Simulation summary

Formula & Symmetry & System & Functional & Closest germanium–sulfur distance, charge state +2 [Å] & Δr(Ge) from the lattice site, q = +2 [Å] \\
\hline
cubic ordered ZnSe$_{0.25}$S$_{0.75}$ & #215 & germanium incorporated on the zinc sublattice (Ge$_{Zn}$), atomically ordered alloy & r2SCAN meta-GGA & 2.26 & 0.05 \\